First-principles data

At the MACE-MPA-0 (machine-learned potential) level, Mg4Sb2O (space group No. 139) shows a shear modulus (Hill average) of 31.77 GPa, a Young's modulus (Hill average) of 80.60 GPa, an elastic constant C11 of 98.74 GPa, an elastic constant C12 of 30.47 GPa, an elastic constant C13 of 38.88 GPa and an elastic constant C33 of 110.6 GPa.
According to PBEsol, MgHg3SeTe3 (space group R3m) has a shear modulus (Hill average) of 13.65 GPa, a Young's modulus (Hill average) of 36.93 GPa, an elastic constant C11 of 66.34 GPa, an elastic constant C12 of 34.37 GPa, an elastic constant C13 of 27.36 GPa and an elastic constant C33 of 64.84 GPa.
At the PET-OMat-S (machine-learned potential) level, La2RhPd (space group No. 38) shows a shear modulus (Hill average) of 16.71 GPa, a Young's modulus (Hill average) of 46.38 GPa, a Poisson's ratio (Hill average) of 0.387, a longitudinal speed of sound in a polycrystal of 3.343 km/s, a transverse speed of sound in a polycrystal of 1.433 km/s and an elastic Debye temperature of 165.2 K.
At the PET-MAD-S 1.6 (machine-learned potential) level, Y3ScC2 (space group R-3m) shows a shear modulus (Hill average) of 33.94 GPa, a Young's modulus (Hill average) of 83.26 GPa, an elastic constant C11 of 128.6 GPa, an elastic constant C12 of 34.99 GPa, an elastic constant C13 of 11.89 GPa and an elastic constant C33 of 93.46 GPa.
At the MACE-MPA-0 (machine-learned potential) level, Gd2CoIr5Pt4 (space group No. 71) shows a shear modulus (Hill average) of 76.79 GPa, a Young's modulus (Hill average) of 204.4 GPa, a highest zone-centre vibration of the computed cell of 216.6 cm⁻¹, an energy of mixing from GdIr3Pt2 and GdCo3Pt2 in the P6/mmm structure of -5.450 meV/atom, a Poisson's ratio (Hill average) of 0.331 and a longitudinal speed of sound in a polycrystal of 4.270 km/s.
According to Stillinger-Weber (force field), ordered Hg0.6Zn0.4S (space group No. 44) has a shear modulus (Hill average) of 22.02 GPa, a Young's modulus (Hill average) of 60.05 GPa, a Poisson's ratio (Hill average) of 0.363, a longitudinal speed of sound in a polycrystal of 3.978 km/s, a transverse speed of sound in a polycrystal of 1.842 km/s and an elastic Debye temperature of 217.7 K.
At the r²SCAN level, MgBePb2As4 (space group No. 82) shows a shear modulus (Hill average) of 27.21 GPa, a Young's modulus (Hill average) of 69.81 GPa, an elastic constant C11 of 74.51 GPa, an elastic constant C12 of 42.59 GPa, an elastic constant C13 of 40.93 GPa and an elastic constant C33 of 84.09 GPa.
According to PET-OMat-S+D3(BJ) (machine-learned potential), MgZn2In2Se6 (space group No. 1) has a shear modulus (Hill average) of 18.64 GPa, a Young's modulus (Hill average) of 48.22 GPa, a highest zone-centre vibration of the computed cell of 321.2 cm⁻¹, an energy of mixing from Zn3In2Se6 and Mg3In2Se6 in the R3 structure of 1.506 meV/atom, a Poisson's ratio (Hill average) of 0.294 and a longitudinal speed of sound in a polycrystal of 3.572 km/s.